DFT results

r²SCAN+U+rVV10 gives cesium tetraiodoferrate(III) (space group P2_1/c) a field gradient Vzz (Cs) of -1.35 ×10²¹ V/m², a field gradient's asymmetry (Cs) of 0.69, a quadrupole coupling size (Cs) of 0.112 MHz, a highest NQR line (Cs) of 0.023 MHz, a field gradient Vzz (Fe) of -1.34 ×10²¹ V/m² and a field gradient's asymmetry (Fe) of 0.82.

r2SCAN predicts that YGe2 (space group Cmcm) has a field gradient Vzz (Y) of -1.95 ×10²¹ V/m² and a field gradient's asymmetry (Y) of 0.47.